Calculated properties

| formula | space group | case | functional | remark | result |
|---|---|---|---|---|---|
| Mo1 Se8 W3 | P-6m2 | tungsten-site niobium (Nb_W) | r2SCAN+rVV10, against HSE06's band edges | - | energy separation between the deepest defect level and the nearest band edge 0.24 eV; Nb acceptor binding energy measured from the VBM 0.24 eV |
| Hg2 Se3 Zn1 | Cc | iron interstitial defect (Fe_i) | r2SCAN+rVV10, against HSE06's band edges | - | energy separation between the deepest defect level and the nearest band edge 0.21 eV |
| SnGeTe2 | Pm | P on Te's site | a hydrogen-like model (on r2SCAN+rVV10's band mass) | a hydrogen-like estimate | energy separation between the deepest defect level and the nearest band edge 0.00 eV; P acceptor binding energy measured from the VBM 0.00 eV |
| tetragonal Zn2TiO4 | - | iron interstitial defect (Fe_i) | r2SCAN, against HSE06's band edges | - | energy separation between the deepest defect level and the nearest band edge 1.52 eV |
| monoclinic Y2MoO6 | - | magnesium interstitial defect (Mg_i) | r2SCAN, against HSE06's band edges | - | energy separation between the deepest defect level and the nearest band edge 1.15 eV |
| Rb1 S2 Sc1 | R-3m | sulfur-site phosphorus (P_S) | r2SCAN+rVV10, against HSE06's band edges | - | energy separation between the deepest defect level and the nearest band edge 1.07 eV; depth of the donor charge transition level from the CBM 1.88 eV; depth of the impurity acceptor level above the top of the valence band 1.07 eV |
| Ge1 N3 Sr3 | R-3 | nitrogen-site carbon (C_N) | r2SCAN+rVV10, against HSE06's band edges | - | energy separation between the deepest defect level and the nearest band edge 0.18 eV |
| orthorhombic PbZrO3 | - | zirconium-site scandium (Sc_Zr) | r2SCAN, against HSE06's band edges | - | energy separation between the deepest defect level and the nearest band edge 0.37 eV; acceptor level above the VBM 0.37 eV; classical capture barrier 1.88 eV; peak position of the acceptor luminescence band 2.59 eV |
| O16 Sr2 Zr7 | R-3 | gallium interstitial defect (Ga_i) | r2SCAN, against HSE06's band edges | - | energy separation between the deepest defect level and the nearest band edge 2.06 eV |
| Ge1 Ra4 S8 Si1 | Pmc2_1 | radium-site potassium (K_Ra) | r2SCAN+rVV10, against HSE06's band edges | - | energy separation between the deepest defect level and the nearest band edge 0.66 eV; acceptor level above the VBM 0.66 eV; classical capture barrier 1.28 eV |
| Cu2 Hg1 In2 S5 | Cm | copper-site vanadium | r2SCAN, against HSE06's band edges | - | energy separation between the deepest defect level and the nearest band edge 0.08 eV |
| hexagonal GeSb4Te7 | P-3m1 | interstitial Al | r2SCAN+rVV10, against HSE06's band edges | - | energy separation between the deepest defect level and the nearest band edge 0.02 eV |
| LiNbO3-type ZnSnO3 | R3c | interstitial Si | a hydrogen-like model (on r2SCAN's band mass) | a hydrogen-like estimate | energy separation between the deepest defect level and the nearest band edge 0.22 eV |
| C20 F28 Mg1 N2 | P-1 | carbon-site boron (B_C) | r2SCAN+rVV10, against HSE06's band edges | - | energy separation between the deepest defect level and the nearest band edge 2.25 eV; depth of the donor charge transition level from the CBM 4.98 eV; acceptor level above the VBM 2.81 eV; classical capture barrier 2.77 eV; peak position of the acceptor luminescence band 2.33 eV |
| Ge1 Se2 | Fdd2 | germanium-site indium (In_Ge) | r2SCAN+rVV10, against HSE06's band edges | - | energy separation between the deepest defect level and the nearest band edge 0.69 eV; In acceptor binding energy measured from the VBM 0.69 eV |
| Cu1 La1 O8 W2 | P-1 | tungsten-site niobium (Nb_W) | r2SCAN, against HSE06's band edges | - | energy separation between the deepest defect level and the nearest band edge 0.57 eV; acceptor level above the VBM 0.57 eV; classical capture barrier 1.66 eV; peak position of the acceptor luminescence band 1.69 eV |
| half-Heusler ScPtSb | - | hydrogen interstitial defect (H_i) | r2SCAN+rVV10, against HSE06's band edges | - | energy separation between the deepest defect level and the nearest band edge 0.17 eV; depth of the donor charge transition level from the CBM 0.79 eV; acceptor level above the VBM 0.17 eV; H⁺ interstitial formation energy at the valence band edge 1.81 eV |
| Al1 Ga3 P4 | I-42m | gallium-site zinc (Zn_Ga) | a hydrogen-like model (on r2SCAN's band mass) | a hydrogen-like estimate | energy separation between the deepest defect level and the nearest band edge 0.07 eV; acceptor level above the VBM 0.07 eV |
| Ag2 Ge1 Mg1 O4 | I-4 | gallium interstitial defect (Ga_i) | r2SCAN, against HSE06's band edges | - | energy separation between the deepest defect level and the nearest band edge 0.71 eV |
| Hg1 Mg3 Te4 | P-43m | tellurium-site antimony (Sb_Te) | r2SCAN+rVV10, against HSE06's band edges | - | energy separation between the deepest defect level and the nearest band edge 0.90 eV; acceptor level above the VBM 0.90 eV; classical capture barrier 0.36 eV; peak position of the acceptor luminescence band 0.72 eV |
| Mo1 O6 Sr3 | R-3 | cobalt interstitial defect (Co_i) | r2SCAN, against HSE06's band edges | - | energy separation between the deepest defect level and the nearest band edge 1.90 eV |
| zinc blende BeS | - | beryllium-site lithium (Li_Be) | r2SCAN, against HSE06's band edges | - | energy separation between the deepest defect level and the nearest band edge 0.68 eV; acceptor level above the VBM 0.68 eV |
| Br2 Pb1 | P-3m1 | hydrogen interstitial defect (H_i) | r2SCAN+rVV10, against HSE06's band edges | - | energy separation between the deepest defect level and the nearest band edge 1.39 eV; depth of the donor charge transition level from the CBM 1.39 eV; acceptor level above the VBM 1.87 eV; H⁺ interstitial formation energy at the valence band edge -0.01 eV |
| Ge3 O8 Sn1 | Immm | tin-site tellurium (Te_Sn) | r2SCAN, against HSE06's band edges | - | energy separation between the deepest defect level and the nearest band edge 0.83 eV |